Relaxed structures from a DFT study of these cases:
- bis(ethylcyclopentadienyl)ruthenium adsorbed on a full inhibitor layer of (dimethylamino)trimethylsilane (bound by SiMe3(NMe2) → SiC3H9* + C2H6N*; 1.2 per nm²) on W(110), with half a layer of O in threefold hollows (2×1)
- the reaction Ru(EtCp)2 → C14H17Ru* + H* (by C-H scission, on the surface's metal atoms; Ru(EtCp)2 = bis(ethylcyclopentadienyl)ruthenium) at a full inhibitor layer of (dimethylamino)trimethylsilane (bound by SiMe3(NMe2) → SiC3H9* + C2H6N*; 1.2 per nm²) on W(110), with half a layer of O in threefold hollows (2×1)
- the reaction [C2H6N]* + Ru(EtCp)2 → EtCp* + [C2H6N]Ru(EtCp) (Ru(EtCp)2 = bis(ethylcyclopentadienyl)ruthenium) at a full inhibitor layer of (dimethylamino)trimethylsilane (bound by SiMe3(NMe2) → SiC3H9* + C2H6N*; 1.2 per nm²) on W(110), with half a layer of O in threefold hollows (2×1)
- bis(ethylcyclopentadienyl)ruthenium adsorbed on a full inhibitor layer of (dimethylamino)trimethylsilane (bound by SiMe3(NMe2) → SiC3H9* + C2H6N*; 1.2 per nm²), less one molecule per cell, on W(110), with half a layer of O in threefold hollows (2×1)
- the reaction Ru(EtCp)2 → C14H17Ru* + H* (by C-H scission, on the surface's metal atoms; Ru(EtCp)2 = bis(ethylcyclopentadienyl)ruthenium) at a full inhibitor layer of (dimethylamino)trimethylsilane (bound by SiMe3(NMe2) → SiC3H9* + C2H6N*; 1.2 per nm²), less one molecule per cell, on W(110), with half a layer of O in threefold hollows (2×1)

They can include metastable forms and reference structures, such as a clean host or a free molecule. Learned potentials proposed many of the starting structures, and made any amorphous part.

A slab (C5H15NO12SiW96), relaxed in r2SCAN+rVV10 with the first 48 atoms held:
130
Lattice="13.7798 0 0 -3.9889 12.308 0 0 0 25" pbc="T T F"
W 4.714 0.513 6
W 11.604 0.513 6
W 0.363 1.538 6
W 7.253 1.538 6
W 2.901 2.564 6
W 9.791 2.564 6
W 5.439 3.59 6
W 12.329 3.59 6
W 1.088 4.615 6
W 7.978 4.615 6
W 3.626 5.641 6
W 10.516 5.641 6
W -0.725 6.667 6
W 6.165 6.667 6
W 1.813 7.692 6
W 8.703 7.692 6
W -2.538 8.718 6
W 4.351 8.718 6
W 0 9.744 6
W 6.89 9.744 6
W 2.538 10.77 6
W 9.428 10.77 6
W -1.813 11.795 6
W 5.077 11.795 6
W 0 0 8.235
W 6.89 0 8.235
W 2.538 1.026 8.235
W 9.428 1.026 8.235
W 5.077 2.051 8.235
W 11.967 2.051 8.235
W 0.725 3.077 8.235
W 7.615 3.077 8.235
W 3.264 4.103 8.235
W 10.154 4.103 8.235
W -1.088 5.128 8.235
W 5.802 5.128 8.235
W 1.45 6.154 8.235
W 8.34 6.154 8.235
W 3.989 7.18 8.235
W 10.879 7.18 8.235
W -0.363 8.205 8.235
W 6.527 8.205 8.235
W 2.176 9.231 8.235
W 9.066 9.231 8.235
W -2.176 10.257 8.235
W 4.714 10.257 8.235
W 0.363 11.282 8.235
W 7.253 11.282 8.235
W -0.743 6.671 10.45
W 4.696 0.519 10.455
W 11.586 0.512 10.451
W 0.352 1.548 10.488
W 7.241 1.545 10.494
W 2.885 2.574 10.457
W 9.775 2.565 10.457
W 5.426 3.594 10.494
W 12.319 3.593 10.497
W 1.075 4.623 10.459
W 7.958 4.612 10.452
W 10.505 5.641 10.49
W 3.614 5.654 10.499
W 6.146 6.672 10.458
W 1.805 7.701 10.502
W 8.687 7.687 10.493
W -2.562 8.723 10.478
W 4.335 8.724 10.463
W 6.887 9.741 10.502
W -0.029 9.758 10.502
W 2.52 10.778 10.456
W 9.426 10.761 10.483
W -1.821 11.804 10.511
W 5.065 11.799 10.5
W 13.645 0.07 12.628
W 1.312 6.194 12.649
W 8.22 6.199 12.642
W -0.468 8.239 12.645
W 6.766 0.047 12.656
W 2.574 0.999 12.705
W 9.458 1.008 12.709
W 4.962 2.096 12.658
W 11.857 2.093 12.661
W 0.767 3.059 12.711
W 7.644 3.057 12.704
W 3.155 4.15 12.655
W 10.035 4.144 12.658
W -1.039 5.107 12.708
W 5.829 5.113 12.701
W 10.898 7.132 12.688
W 4.019 7.177 12.72
W 6.41 8.263 12.669
W 2.186 9.219 12.691
W 4.585 10.299 12.67
W 0.379 11.263 12.712
W 7.266 11.26 12.699
W 9.12 9.219 12.805
W -2.278 10.262 12.794
O 7.8 1.337 13.85
O 0.934 1.365 13.845
O 4.184 5.445 13.848
O 11.086 5.424 13.85
O -0.903 3.383 13.854
O 5.996 3.4 13.851
O 9.252 7.405 13.873
O 0.565 9.553 13.873
O 7.407 9.562 13.884
O -1.216 11.648 13.916
O 5.621 11.601 13.858
O 2.431 7.479 14.089
N 10.313 9.921 14.553
H 9.146 11.711 14.746
H -2.439 8.12 15.084
C 9.78 11.032 15.346
C -2.897 8.992 15.55
Si 2.351 7.592 15.811
H -3.192 11.624 15.787
H 0.269 6.25 15.93
H -0.09 7.984 15.873
H 3.887 9.534 15.932
H 2.201 10.074 15.888
H -2.123 9.511 16.125
H 9.115 10.658 16.131
H 10.1 8.642 16.229
H 3.231 5.321 16.291
H 4.533 6.509 16.295
C 0.59 7.235 16.281
C 2.875 9.31 16.28
C 3.49 6.343 16.57
H 0.492 7.247 17.37
H 2.881 9.393 17.371
H 3.407 6.431 17.658

A slab (C19H33NO12RuSiW96), relaxed in r2SCAN+rVV10 with the first 48 atoms held:
163
Lattice="13.7798 0 0 -3.9889 12.308 0 0 0 27.5" pbc="T T F"
W 4.714 0.513 6
W 11.604 0.513 6
W 0.363 1.538 6
W 7.253 1.538 6
W 2.901 2.564 6
W 9.791 2.564 6
W 5.439 3.59 6
W 12.329 3.59 6
W 1.088 4.615 6
W 7.978 4.615 6
W 3.626 5.641 6
W 10.516 5.641 6
W -0.725 6.667 6
W 6.165 6.667 6
W 1.813 7.692 6
W 8.703 7.692 6
W -2.538 8.718 6
W 4.351 8.718 6
W 0 9.744 6
W 6.89 9.744 6
W 2.538 10.77 6
W 9.428 10.77 6
W -1.813 11.795 6
W 5.077 11.795 6
W 0 0 8.235
W 6.89 0 8.235
W 2.538 1.026 8.235
W 9.428 1.026 8.235
W 5.077 2.051 8.235
W 11.967 2.051 8.235
W 0.725 3.077 8.235
W 7.615 3.077 8.235
W 3.264 4.103 8.235
W 10.154 4.103 8.235
W -1.088 5.128 8.235
W 5.802 5.128 8.235
W 1.45 6.154 8.235
W 8.34 6.154 8.235
W 3.989 7.18 8.235
W 10.879 7.18 8.235
W -0.363 8.205 8.235
W 6.527 8.205 8.235
W 2.176 9.231 8.235
W 9.066 9.231 8.235
W -2.176 10.257 8.235
W 4.714 10.257 8.235
W 0.363 11.282 8.235
W 7.253 11.282 8.235
W 1.075 4.622 10.45
W 7.961 4.612 10.448
W -0.744 6.687 10.435
W 4.697 0.52 10.451
W 11.598 0.523 10.484
W 7.242 1.546 10.489
W 0.331 1.554 10.512
W 2.889 2.571 10.451
W 9.802 2.565 10.478
W 5.431 3.593 10.494
W 12.321 3.609 10.502
W 3.616 5.65 10.494
W 10.506 5.658 10.474
W 6.145 6.669 10.457
W 1.803 7.699 10.497
W 8.684 7.691 10.491
W -2.564 8.735 10.467
W 4.332 8.721 10.455
W 6.887 9.741 10.502
W -0.029 9.763 10.497
W 2.519 10.775 10.457
W 9.425 10.767 10.488
W -1.825 11.807 10.506
W 5.071 11.798 10.491
W 6.748 0.038 12.648
W 1.319 6.201 12.626
W 8.222 6.194 12.637
W -0.468 8.239 12.633
W 13.665 0.061 12.654
W 2.587 0.996 12.694
W 9.416 0.954 12.675
W 4.959 2.091 12.659
W 0.764 3.061 12.7
W 7.631 3.053 12.696
W 3.151 4.147 12.65
W 10.033 4.139 12.661
W -1.033 5.107 12.677
W 5.825 5.11 12.701
W 10.893 7.127 12.659
W 4.014 7.167 12.714
W 6.407 8.257 12.665
W 2.184 9.207 12.699
W 4.574 10.271 12.656
W 7.269 11.239 12.701
W 0.376 11.257 12.709
W 9.127 9.206 12.807
W -2.275 10.249 12.791
W 11.827 2.056 12.944
O 7.81 1.328 13.847
O 0.983 1.355 13.844
O 11.12 5.478 13.829
O 5.603 11.537 13.835
O 5.987 3.393 13.854
O -0.741 3.553 13.919
O 4.184 5.441 13.861
O 9.245 7.384 13.868
O 0.552 9.55 13.861
O 7.408 9.534 13.885
O -1.22 11.638 13.911
H 10.509 2.899 13.965
O 2.417 7.452 14.089
N 10.351 9.853 14.552
H 9.197 11.642 14.775
C 11.848 1.464 15.092
H -2.382 8.053 15.051
H 8.54 3.892 15.244
C 9.833 10.958 15.359
H 9.845 0.518 15.544
C -2.857 8.909 15.532
H 0.087 2.165 15.804
H 1.058 5.269 15.824
Si 2.474 7.309 15.808
H -3.132 11.542 15.797
C 10.836 0.785 15.873
H 2.774 4.844 15.927
H 6.511 5.166 15.919
H 10.88 5.322 15.911
H 4.95 7.099 15.928
C 12.943 1.659 16.025
H 4.442 8.793 16.002
H -2.094 9.426 16.124
H 9.175 10.586 16.15
H 7.978 6.124 16.185
H 0.214 8.232 16.225
H 10.138 8.535 16.197
C 8.279 3.976 16.311
C 2.022 5.562 16.253
C 4.194 7.778 16.328
H 1.422 9.514 16.291
C 7.432 5.233 16.505
C 1.23 8.471 16.546
H 7.698 3.081 16.55
C 10.723 4.747 16.811
H 6.617 10.154 16.946
Ru 11.239 2.606 16.964
C 9.539 3.995 17.112
C 11.327 0.465 17.18
C 12.649 1.005 17.262
H 1.929 5.489 17.342
H 4.266 7.754 17.42
H 7.158 5.364 17.555
H 1.272 8.368 17.634
C 11.665 4.559 17.861
H -1.125 4.988 17.914
C 6.873 10.443 17.969
H 13.303 0.948 18.122
H 7.924 10.197 18.132
H 5.546 12.14 18.112
C 6.619 11.937 18.189
C 9.757 3.355 18.372
H 6.278 9.837 18.655
C 11.069 3.691 18.83
H 9.05 2.713 18.879
H 6.925 12.225 19.199
H 11.529 3.35 19.746

A slab (C19H33NO12RuSiW96), relaxed in r2SCAN+rVV10 with the first 48 atoms held:
163
Lattice="13.7798 0 0 -3.9889 12.308 0 0 0 27.5" pbc="T T F"
W 4.714 0.513 6
W 11.604 0.513 6
W 0.363 1.538 6
W 7.253 1.538 6
W 2.901 2.564 6
W 9.791 2.564 6
W 5.439 3.59 6
W 12.329 3.59 6
W 1.088 4.615 6
W 7.978 4.615 6
W 3.626 5.641 6
W 10.516 5.641 6
W -0.725 6.667 6
W 6.165 6.667 6
W 1.813 7.692 6
W 8.703 7.692 6
W -2.538 8.718 6
W 4.351 8.718 6
W 0 9.744 6
W 6.89 9.744 6
W 2.538 10.77 6
W 9.428 10.77 6
W -1.813 11.795 6
W 5.077 11.795 6
W 0 0 8.235
W 6.89 0 8.235
W 2.538 1.026 8.235
W 9.428 1.026 8.235
W 5.077 2.051 8.235
W 11.967 2.051 8.235
W 0.725 3.077 8.235
W 7.615 3.077 8.235
W 3.264 4.103 8.235
W 10.154 4.103 8.235
W -1.088 5.128 8.235
W 5.802 5.128 8.235
W 1.45 6.154 8.235
W 8.34 6.154 8.235
W 3.989 7.18 8.235
W 10.879 7.18 8.235
W -0.363 8.205 8.235
W 6.527 8.205 8.235
W 2.176 9.231 8.235
W 9.066 9.231 8.235
W -2.176 10.257 8.235
W 4.714 10.257 8.235
W 0.363 11.282 8.235
W 7.253 11.282 8.235
W -0.74 6.682 10.438
W 2.519 10.772 10.443
W 4.693 0.522 10.453
W 11.588 0.518 10.475
W 7.249 1.542 10.483
W 0.34 1.554 10.49
W 2.886 2.573 10.451
W 9.8 2.559 10.489
W 5.423 3.591 10.49
W 12.327 3.598 10.511
W 1.081 4.627 10.452
W 7.963 4.611 10.456
W 10.514 5.637 10.495
W 3.616 5.653 10.493
W 6.146 6.67 10.456
W 1.804 7.702 10.495
W 8.688 7.684 10.495
W -2.563 8.728 10.471
W 4.334 8.723 10.458
W 6.889 9.741 10.504
W -0.031 9.761 10.498
W 9.422 10.758 10.479
W -1.823 11.806 10.504
W 5.067 11.798 10.501
W 6.75 0.034 12.622
W 13.647 0.062 12.61
W 3.149 4.15 12.65
W 1.315 6.209 12.633
W 8.199 6.213 12.649
W -0.463 8.243 12.639
W 2.565 0.998 12.698
W 4.946 2.106 12.655
W 7.607 3.045 12.678
W 0.768 3.067 12.696
W 10.037 4.135 12.694
W -1.037 5.116 12.686
W 5.803 5.117 12.694
W 10.9 7.141 12.67
W 4.012 7.182 12.714
W 6.412 8.262 12.674
W 2.181 9.22 12.688
W 4.576 10.297 12.665
W 7.261 11.25 12.702
W 0.368 11.262 12.708
W 9.455 1.005 12.766
W 11.848 2.093 12.846
W 9.126 9.206 12.809
W -2.279 10.263 12.792
O 7.717 1.286 13.823
O 0.932 1.359 13.845
H 8.605 4.491 13.813
O 4.174 5.446 13.849
O 11.124 5.471 13.842
O 5.996 3.406 13.858
O -0.787 3.493 13.898
O 9.265 7.413 13.878
O 7.41 9.55 13.887
O 0.556 9.554 13.871
O -1.225 11.647 13.918
O 5.612 11.55 13.874
O 2.448 7.502 14.096
N 10.333 9.891 14.553
H 9.133 11.638 14.742
C 10.93 1.992 14.799
H -2.377 8.109 15.059
H 8.744 2.204 15.334
C 9.776 10.982 15.35
H 13.04 1.459 15.458
C -2.861 8.962 15.537
C 9.715 1.821 15.58
C 11.98 1.429 15.659
H 9.171 5.942 15.823
Si 2.412 7.641 15.81
H -3.212 11.592 15.797
H 0.372 6.266 15.911
H -0.031 7.989 15.937
H 3.92 9.606 15.902
H 2.227 10.127 15.859
H 11.774 5.678 15.989
H -2.103 9.491 16.126
H 9.114 10.59 16.13
H 4.629 6.607 16.237
H 10.14 8.582 16.205
H 3.351 5.399 16.328
C 0.67 7.241 16.309
C 2.911 9.375 16.257
C 3.602 6.433 16.565
H 7.162 1.187 16.665
H 8.165 4.805 16.706
C 11.381 0.832 16.808
C 9.976 1.072 16.767
Ru 11.033 2.981 16.814
C 8.951 5.558 16.822
C 11.525 5.121 16.878
H 7.597 7.207 17.231
H 2.917 9.467 17.348
C 10.192 4.926 17.368
H 0.576 7.195 17.398
H 4.795 11.811 17.508
H 11.907 0.315 17.6
H -0.274 4.356 17.587
C 8.949 0.565 17.729
C 7.618 1.301 17.651
C -1.345 4.41 17.711
H 3.566 6.558 17.652
C 8.436 6.694 17.708
H 7.752 2.37 17.834
H 9.221 7.43 17.898
H 6.915 0.912 18.389
C 10.294 4.092 18.527
H 9.354 0.608 18.745
C 11.671 3.765 18.733
H 8.1 6.318 18.676
H 9.468 3.758 19.139
H 12.065 3.146 19.524

A slab (C5H15NO12SiW96), relaxed in r2SCAN+rVV10 with the first 48 atoms held:
130
Lattice="13.7798 0 0 -3.9889 12.308 0 0 0 25" pbc="T T F"
W 4.714 0.513 6
W 11.604 0.513 6
W 0.363 1.538 6
W 7.253 1.538 6
W 2.901 2.564 6
W 9.791 2.564 6
W 5.439 3.59 6
W 12.329 3.59 6
W 1.088 4.615 6
W 7.978 4.615 6
W 3.626 5.641 6
W 10.516 5.641 6
W -0.725 6.667 6
W 6.165 6.667 6
W 1.813 7.692 6
W 8.703 7.692 6
W -2.538 8.718 6
W 4.351 8.718 6
W 0 9.744 6
W 6.89 9.744 6
W 2.538 10.77 6
W 9.428 10.77 6
W -1.813 11.795 6
W 5.077 11.795 6
W 0 0 8.235
W 6.89 0 8.235
W 2.538 1.026 8.235
W 9.428 1.026 8.235
W 5.077 2.051 8.235
W 11.967 2.051 8.235
W 0.725 3.077 8.235
W 7.615 3.077 8.235
W 3.264 4.103 8.235
W 10.154 4.103 8.235
W -1.088 5.128 8.235
W 5.802 5.128 8.235
W 1.45 6.154 8.235
W 8.34 6.154 8.235
W 3.989 7.18 8.235
W 10.879 7.18 8.235
W -0.363 8.205 8.235
W 6.527 8.205 8.235
W 2.176 9.231 8.235
W 9.066 9.231 8.235
W -2.176 10.257 8.235
W 4.714 10.257 8.235
W 0.363 11.282 8.235
W 7.253 11.282 8.235
W -0.743 6.671 10.45
W 4.697 0.519 10.456
W 11.587 0.513 10.452
W 0.354 1.548 10.488
W 7.241 1.546 10.494
W 2.885 2.573 10.457
W 9.774 2.565 10.456
W 5.425 3.595 10.495
W 12.319 3.592 10.497
W 1.075 4.622 10.46
W 7.956 4.613 10.452
W 10.505 5.641 10.49
W 3.614 5.654 10.499
W 6.145 6.671 10.457
W 1.804 7.7 10.502
W 8.687 7.687 10.493
W -2.561 8.723 10.478
W 4.335 8.724 10.463
W 6.887 9.742 10.502
W -0.028 9.758 10.503
W 2.52 10.777 10.456
W 9.426 10.761 10.482
W -1.819 11.804 10.509
W 5.065 11.799 10.5
W 13.648 0.069 12.625
W 1.311 6.195 12.648
W 8.218 6.203 12.64
W -0.465 8.238 12.647
W 6.77 0.047 12.656
W 2.574 0.998 12.705
W 9.46 1.008 12.707
W 4.961 2.098 12.658
W 11.857 2.093 12.661
W 0.768 3.059 12.711
W 7.645 3.059 12.704
W 3.157 4.148 12.656
W 10.036 4.141 12.658
W -1.04 5.105 12.706
W 5.829 5.114 12.701
W 10.899 7.131 12.688
W 4.019 7.178 12.72
W 6.413 8.261 12.669
W 2.185 9.219 12.691
W 4.584 10.301 12.668
W 0.38 11.263 12.712
W 7.267 11.261 12.699
W 9.122 9.217 12.804
W -2.279 10.264 12.793
O 7.799 1.337 13.848
O 0.932 1.362 13.845
O 4.183 5.444 13.849
O 11.086 5.422 13.849
O -0.899 3.383 13.855
O 5.996 3.401 13.852
O 9.254 7.405 13.873
O 0.564 9.551 13.874
O 7.407 9.559 13.882
O -1.216 11.647 13.916
O 5.621 11.602 13.855
O 2.438 7.486 14.092
N 10.315 9.917 14.553
H 9.139 11.7 14.756
H -2.417 8.126 15.074
C 9.778 11.023 15.353
C -2.891 8.987 15.546
Si 2.376 7.614 15.813
H -3.196 11.616 15.794
H 0.312 6.247 15.925
H -0.067 7.978 15.925
H 3.879 9.582 15.914
H 2.185 10.096 15.87
H -2.127 9.51 16.132
H 9.118 10.641 16.139
H 10.106 8.618 16.215
H 3.304 5.367 16.331
H 4.584 6.575 16.252
C 0.627 7.224 16.301
C 2.871 9.346 16.266
C 3.555 6.401 16.57
H 0.545 7.201 17.392
H 2.877 9.436 17.356
H 3.512 6.523 17.657
